When polar orthorhombic (Pca21) ZrO2 ((111) film at +2% biaxial strain, single domain, axis 1 the long one and 3 along the polarization as counted from fluorite) is calculated with LDA (remark: not checked against measurements), the elastic constant C44 is 81 GPa, the elastic constant C55 is 77 GPa and the elastic constant C66 is 114 GPa.
When polar orthorhombic (Pca21) Hf0.5Zr0.5O2 with Ba on 6.25% of the cation sites and compensating vacancies on 3.12% of the O sites ((111) film at -2% biaxial strain, one quasi-random Hf15Zr15Ba2O62 cell, single domain, axis 1 the long one and 3 along the polarization as counted from fluorite) is calculated with r2SCAN (remark: not checked against measurements), the elastic constant C44 is 84 GPa, the elastic constant C55 is 74 GPa and the elastic constant C66 is 97 GPa.
When polar orthorhombic (Pca21) ZrO2 with 6.25% Ce on the cation sites, the dopants filling adjacent cation planes in turn, normal to the b axis (zero stress, Zr30Ce2O64 supercell, single domain, axis 1 ∥ long axis, axis 3 ∥ P (fluorite reference)) is calculated with PBEsol (remark: not checked against measurements), the elastic constant C44 is 79 GPa, the elastic constant C55 is 80 GPa and the elastic constant C66 is 114 GPa.
When magnesium-doped Hf0.5Zr0.5O2 in the polar Pca2_1 phase, Mg on 3.12% of cation sites with compensating V_O on 1.56% of O sites (film orientation (111), biaxial strain -1%, alloy model: one Zr16Hf15MgO63 SQS, domain state: single, tensor axes: 1 = long axis, 3 = P direction from the fluorite reference) is calculated with r2SCAN+rVV10 (remark: not checked against measurements), the elastic constant C44 is 88 GPa, the elastic constant C55 is 90 GPa and the elastic constant C66 is 126 GPa.
We ran PBEsol on polar orthorhombic (Pca21) HfO2 with Pb on 6.25% of the cation sites and compensating vacancies on 3.12% of the O sites (stress-free, one quasi-random Hf30Pb2O62 cell, single domain, axis 1 the long one and 3 along the polarization as counted from fluorite) (remark: not checked against measurements) and found that its elastic constant C44 is 85 GPa, its elastic constant C55 is 81 GPa and its elastic constant C66 is 108 GPa.
We ran r2SCAN on polar orthorhombic (Pca21) ZrO2 with Gd on 6.25% of the cation sites, Ti on 3.12% of the cation sites and compensating vacancies on 1.56% of the O sites (stress-free, one quasi-random Zr29Gd2TiO63 cell, single domain, axis 1 the long one and 3 along the polarization as counted from fluorite) (remark: not checked against measurements) and found that its elastic constant C44 is 75 GPa, its elastic constant C55 is 58 GPa and its elastic constant C66 is 104 GPa.
When polar orthorhombic (Pca21) HfO2 with Ce on 9.38% of the cation sites (fully relaxed, one Hf29Ce3O64 special quasirandom structure (SQS), single-domain, x_1 along the long axis and x_3 along P, with P referenced to fluorite) is calculated with PBEsol (remark: not checked against measurements), the elastic constant C44 is 86 GPa, the elastic constant C55 is 83 GPa and the elastic constant C66 is 121 GPa.
When polar orthorhombic (Pca21) Hf0.5Zr0.5O2 with Ce on 6.25% of the cation sites (film orientation (001), biaxial strain 0%, alloy model: one Hf15Zr15Ce2O64 SQS, domain state: single, tensor axes: 1 = long axis, 3 = P direction from the fluorite reference) is calculated with r2SCAN+rVV10 (remark: not checked against measurements), the elastic constant C44 is 90 GPa, the elastic constant C55 is 89 GPa and the elastic constant C66 is 126 GPa.
We ran r2SCAN on polar orthorhombic (Pca21) HfO2 with Ba on 9.38% of the cation sites and compensating vacancies on 4.69% of the O sites (stress-free, one quasi-random Hf29Ba3O61 cell, single domain, axis 1 the long one and 3 along the polarization as counted from fluorite) (remark: not checked against measurements; a more distorted form of the stress-free polar phase is lower) and found that its elastic constant C44 is 78 GPa, its elastic constant C55 is 67 GPa and its elastic constant C66 is 97 GPa.
We ran LDA on the polar Pca2₁ phase of ZrO2 with 12.5 cat.% Al and 12.5 cat.% Nb (fully relaxed, one Zr24Al4Nb4O64 special quasirandom structure (SQS), single-domain, x_1 along the long axis and x_3 along P, with P referenced to fluorite) (remark: not checked against measurements) and found that its elastic constant C44 is 63 GPa, its elastic constant C55 is 56 GPa and its elastic constant C66 is 98 GPa.
We ran HSE06 on polar orthorhombic (Pca21) ZrO2 with Ti on 6.25% of the cation sites (stress-free, one quasi-random Zr30Ti2O64 cell, single domain, axis 1 the long one and 3 along the polarization as counted from fluorite) (remark: not checked against measurements) and found that its elastic constant C44 is 84 GPa, its elastic constant C55 is 67 GPa and its elastic constant C66 is 111 GPa.
We ran r2SCAN on HfO2 (polar orthorhombic, Pca2_1) co-doped with Al on 3.12% and Gd on 3.12% of cation sites, with charge-compensating vacancies on 1.56% of the O sublattice (fully relaxed, one Hf30AlGdO63 special quasirandom structure (SQS), single-domain, x_1 along the long axis and x_3 along P, with P referenced to fluorite) (remark: not checked against measurements) and found that its elastic constant C44 is 87 GPa, its elastic constant C55 is 75 GPa and its elastic constant C66 is 118 GPa.
We ran r2SCAN+rVV10 on HfO2 in the polar orthorhombic Pca2_1 phase ((101) film, equibiaxial strain -1%, single domain, long axis labelled 1, polarization axis labelled 3 with its sense taken from the fluorite parent) (remark: not checked against measurements) and found that its elastic constant C44 is 103 GPa, its elastic constant C55 is 105 GPa and its elastic constant C66 is 150 GPa.
We ran r2SCAN on beryllium-doped Hf0.5Zr0.5O2 in the polar Pca2_1 phase, Be on 3.12% of cation sites with compensating V_O on 1.56% of O sites (film orientation (111), biaxial strain -2%, alloy model: one Zr16Hf15BeO63 SQS, domain state: single, tensor axes: 1 = long axis, 3 = P direction from the fluorite reference) (remark: not checked against measurements) and found that its elastic constant C44 is 87 GPa, its elastic constant C55 is 79 GPa and its elastic constant C66 is 118 GPa.
We ran PBEsol on polar orthorhombic (Pca21) HfO2 with Sn on 6.25% of the cation sites (film orientation (111), biaxial strain 0%, alloy model: one Hf30Sn2O64 SQS, domain state: single, tensor axes: 1 = long axis, 3 = P direction from the fluorite reference) (remark: not checked against measurements) and found that its elastic constant C44 is 91 GPa, its elastic constant C55 is 87 GPa and its elastic constant C66 is 130 GPa.
When polar orthorhombic (Pca21) Hf0.5Zr0.5O2 with Ba on 3.12% of the cation sites and compensating vacancies on 1.56% of the O sites (stress-free, one quasi-random Zr16Hf15BaO63 cell, single domain, axis 1 the long one and 3 along the polarization as counted from fluorite) is calculated with PBEsol (remark: not checked against measurements), the elastic constant C44 is 83 GPa, the elastic constant C55 is 81 GPa and the elastic constant C66 is 113 GPa.
When manganese-doped ZrO2 in the polar Pca2_1 phase, Mn on 3.12% of cation sites with compensating V_O on 1.56% of O sites (fully relaxed, one Zr31MnO63 special quasirandom structure (SQS), single-domain, x_1 along the long axis and x_3 along P, with P referenced to fluorite) is calculated with r2SCAN (remark: not checked against measurements), the elastic constant C44 is 79 GPa, the elastic constant C55 is 75 GPa and the elastic constant C66 is 110 GPa.
When polar orthorhombic (Pca21) Hf0.5Zr0.5O2 with Ca on 3.12% of the cation sites and compensating vacancies on 1.56% of the O sites ((111) film at -1% biaxial strain, one quasi-random Zr16Hf15CaO63 cell, single domain, axis 1 the long one and 3 along the polarization as counted from fluorite) is calculated with LDA (remark: not checked against measurements), the elastic constant C44 is 87 GPa, the elastic constant C55 is 91 GPa and the elastic constant C66 is 127 GPa.
We ran r2SCAN on the polar Pca2₁ phase of ZrO2 with 6.25 cat.% Y and 6.25 cat.% Nb (fully relaxed, one Zr28Y2Nb2O64 special quasirandom structure (SQS), single-domain, x_1 along the long axis and x_3 along P, with P referenced to fluorite) (remark: not checked against measurements) and found that its elastic constant C44 is 83 GPa, its elastic constant C55 is 79 GPa and its elastic constant C66 is 115 GPa.
We ran r2SCAN on Pca21-phase HfO2 with lanthanum on 6.25% of its cation sites, 1.56% of its O sites vacant to compensate and a further 3.12% vacant without compensation (fully relaxed, one Hf30La2O61 special quasirandom structure (SQS), single-domain, x_1 along the long axis and x_3 along P, with P referenced to fluorite) (remark: not checked against measurements) and found that its elastic constant C44 is 89 GPa, its elastic constant C55 is 79 GPa and its elastic constant C66 is 112 GPa.
We ran LDA on magnesium-doped HfO2 in the polar Pca2_1 phase, Mg on 3.12% of cation sites with compensating V_O on 1.56% of O sites (fully relaxed, one Hf31MgO63 special quasirandom structure (SQS), single-domain, x_1 along the long axis and x_3 along P, with P referenced to fluorite) (remark: not checked against measurements) and found that its elastic constant C44 is 89 GPa, its elastic constant C55 is 92 GPa and its elastic constant C66 is 132 GPa.
When polar orthorhombic (Pca21) Hf0.5Zr0.5O2 with Lu on 6.25% of the cation sites and compensating vacancies on 1.56% of the O sites ((111) film at 0% biaxial strain, one quasi-random Hf15Zr15Lu2O63 cell, single domain, axis 1 the long one and 3 along the polarization as counted from fluorite) is calculated with r2SCAN+rVV10 (remark: not checked against measurements), the elastic constant C44 is 87 GPa, the elastic constant C55 is 84 GPa and the elastic constant C66 is 120 GPa.
When scandium-doped ZrO2 in the polar Pca2_1 phase, Sc on 6.25% of cation sites with compensating V_O on 1.56% of O sites (film orientation (001), biaxial strain -3%, alloy model: one Zr30Sc2O63 SQS, domain state: single, tensor axes: 1 = long axis, 3 = P direction from the fluorite reference) is calculated with LDA (remark: not checked against measurements), the elastic constant C44 is 77 GPa, the elastic constant C55 is 96 GPa and the elastic constant C66 is 138 GPa.
When the polar Pca2₁ phase of Hf0.5Zr0.5O2 with 12.5 cat.% Gd and 12.5 cat.% Ta (fully relaxed, one Hf12Zr12Gd4Ta4O64 special quasirandom structure (SQS), single-domain, x_1 along the long axis and x_3 along P, with P referenced to fluorite) is calculated with LDA (remark: not checked against measurements), the elastic constant C44 is 86 GPa, the elastic constant C55 is 88 GPa and the elastic constant C66 is 128 GPa.